Calculated properties

Crystal	Case	Method	Remark	Energy relative to the bulk rutile (P42/mnm) phase without strain [meV per cation]	Energy of the equally strained crystal that it was cut from relative to the bulk rutile (P42/mnm) phase without strain [meV per cation]
6-cation-layer brookite TiO2(001) slab in vacuum	indexing cell 9.2 × 5.4 × 5.1 Å, biaxial strain: +2%, adsorbates: none	r²SCAN on r²SCAN+rVV10 geometries	not checked against measurements; these methods wrongly put other TiO2 phases below rutile	272.1	-9.4